Simulation summary

According to HSE06, the platinum interstitial (Pt_i) in zincblende zinc sulfide [F-43m] (remark: a lower state may be missing; spin-orbit coupling matters here, and is left out; less sure for a partly filled d or f shell; a charge may not be stable; the host's gap may be too narrow; this method missed its lab check) has an E(+2/+1) - E_VBM of 0.58 eV, an E_CBM - E(+2/+1) of 2.79 eV, an E(+1/0) - E_VBM of 0.78 eV and an E_CBM - E(+1/0) of 2.60 eV.
At the r²SCAN+rVV10 level, layered hexagonal GaN alloyed with Li and Zr (8.33% and 16.7% of the cation sublattice, respectively), flat layers imposed (no applied stress, one SQS realization with cell contents Ga36Zr8Li4N48) shows a N effective coordination number of 3.9 and a mean interatomic distance from N to its bonded neighbors of 2.000 angstrom.